Calculated properties

According to r2SCAN meta-GGA, SnPdCa(101) (space group Pnma) has a workfunction of 3.03 eV.

According to GGA-PBEsol, OsCoTi3 (space group I4mm) has a magnetic moment of 0.00 Bohr magnetons per atom.

According to r2SCAN meta-GGA, Co3ZrGe3 (space group Fmmm) has a formation energy per atom of -0.28 eV per atom.

According to r2SCAN meta-GGA, Nb2CaS6 (space group P21/c) has a volume per atom of 20.4 Å³/atom.

At the r²SCAN+rVV10 level, PdNi4 (space group R-3m) shows a B0 of 215 GPa.

At the HSE06 hybrid DFT level, NaMn6O8(PO4) (space group I41/acd) shows a magnetic moment of 1.20 Bohr magnetons per atom.

According to r2SCAN meta-GGA, LaGaTcO5 (space group Pbam) has a G of 75 GPa and a modulus of elasticity in tension of 196 GPa.

At the r2SCAN meta-GGA level, BiYSr2Se5 (space group C2) shows a theoretical density of 5.21 g/cm³, a ΔE vs. competing phases of 69 meV per atom and an E_coh of 4.24 eV per atom.

At the r2SCAN meta-GGA level, BaTa5Ni3 (space group Pbcm) shows a magnetic moment of 0.00 Bohr magnetons per atom.

At the r²SCAN+rVV10 level, PtCuS2 (space group P42/mmc) shows a formation energy per atom of -0.38 eV per atom.

According to r2SCAN meta-GGA, ZrNbSi2 (space group Pmc21) has a formation energy per atom of -0.77 eV per atom.

At the r²SCAN+U+rVV10 level, GaCoBiO6 (space group P-31c) shows a theoretical density of 7.64 g/cm³ and a ΔE vs. competing phases of 99 meV per atom.

At the r2SCAN meta-GGA level, W3IrYO12 (space group R-3) shows a formation energy per atom of -2.30 eV per atom.

According to r2SCAN meta-GGA, Th4NiN4(001) (space group I4/mmm) (no spin) has a workfunction of 3.02 eV.

At the r2SCAN meta-GGA level, FeYGeSi (space group Cmcm) shows a B0 of 108 GPa.

At the r2SCAN meta-GGA level, Mo9Ge (space group C2/m) shows a volume per atom of 15.5 Å³/atom.

At the r2SCAN meta-GGA level, Sc2Sr2O5 (space group Pnma) shows a formation energy per atom of -3.46 eV per atom.

At the r²SCAN+rVV10 level, ScSbSe2 (space group Pm) shows a theoretical density of 5.04 g/cm³, a ΔE vs. competing phases of 69 meV per atom, an E_coh of 4.33 eV per atom and a total DOS at the Fermi energy of 0.04 per eV per atom.

At the r2SCAN meta-GGA level, Ga3CoV4Ti2 (space group R-3m) shows a calculated band gap of 0.00 eV.

According to r²SCAN+rVV10, ordered Cs1.5Rb0.5PbSn (space group C2) has a B0 of 12 GPa.

According to HSE06 hybrid DFT, BaAl2S4 (space group I422) has a calculated direct gap Eg^dir of 4.93 eV. In the lab, BaAl2S4 (cubic, Pa-3) shows a band gap of 4.1 eV.

At the r²SCAN+rVV10 level, AlMn3As3 (space group Pnma) shows a formation energy per atom of -0.34 eV per atom.

At the r2SCAN meta-GGA level, Mn2NbHf (space group I4/mmm) shows a G of 69 GPa and a modulus of elasticity in tension of 172 GPa.

According to r²SCAN+rVV10, HfInScS5 (space group P-1) has a formation energy per atom of -1.55 eV per atom.